DFT results

## Cu2MnSiS4 (I-42m, no. 121)
r²SCAN results
mean phonon frequency (Cu): 116 cm-1
mean phonon frequency (Mn): 154 cm-1
mean phonon frequency (Si): 378 cm-1
mean phonon frequency (S): 280 cm-1

## spinel ZnCr2Se4
r²SCAN results
mean phonon frequency (Zn): 143 cm-1
mean phonon frequency (Cr): 229 cm-1
mean phonon frequency (Se): 163 cm-1

## Cu2CdSnTeSe3 (Cm, no. 8)
r2SCAN+rVV10 results
mean phonon frequency (Cu): 118 cm-1
mean phonon frequency (Cd): 97 cm-1
mean phonon frequency (Sn): 135 cm-1
mean phonon frequency (Te): 117 cm-1
mean phonon frequency (Se): 151 cm-1

## aluminum chromium selenide (AlCr4Se8) (F-43m, no. 216)
r²SCAN results
mean phonon frequency (Al): 295 cm-1
mean phonon frequency (Cr): 198 cm-1
mean phonon frequency (Se): 148 cm-1

## KSmP2S6 (P2_1, no. 4)
r²SCAN results
mean phonon frequency (K): 98 cm-1
mean phonon frequency (Sm): 102 cm-1
mean phonon frequency (P): 416 cm-1
mean phonon frequency (S): 240 cm-1

## Ba2CuSi2O7 (P-42_1m, no. 113)
r²SCAN results
mean phonon frequency (Ba): 101 cm-1
mean phonon frequency (Cu): 182 cm-1
mean phonon frequency (Si): 580 cm-1
mean phonon frequency (O): 459 cm-1

## pyrochlore Mn2In2O7
r2SCAN+U results
mean phonon frequency (Mn): 344 cm-1
mean phonon frequency (In): 145 cm-1
mean phonon frequency (O): 455 cm-1

## potassium lithium beryllium fluoride (KLiBeF4) (P6_3, no. 173)
r²SCAN results
mean phonon frequency (K): 114 cm-1
mean phonon frequency (Li): 470 cm-1
mean phonon frequency (Be): 729 cm-1
mean phonon frequency (F): 284 cm-1